First-principles data

- α-quartz SiO2(0001) bearing 9.7 nm⁻² geminal silanols, OH-to-F exchanged at 6.3 nm⁻², one impact of a neutral 50 eV Ar atom, 0 K slab, normal-incidence trajectory whose line lies 0.42 Å from F at the top and 1.70 Å from H 0.1 Å under the top: r2SCAN molecular dynamics (remark: not checked against measurements; the total energy wasn't well conserved; one trajectory, not a mean) final translational energy E_f of scattered Ar 1.10 eV, ratio of outgoing to incoming kinetic energy for scattered argon 2.2 %